crystal & space group & functional & plasma frequency [eV] & rms Fermi velocity [×10⁵ m/s] & resistivity times mean free path [×10⁻¹⁶ Ω m²] & lowest plasma frequency [eV] & highest plasma frequency [eV] & resistivity times mean free path along best axis [×10⁻¹⁶ Ω m²] \\
\hline
sodium indium protactinium telluride Na$_{2}$InPaTe$_{4}$ & P2/m, monoclinic & r2SCAN+rVV10 & 1.71 & 3.27 & 60.5 & 0.38 & 2.11 & 40.5 \\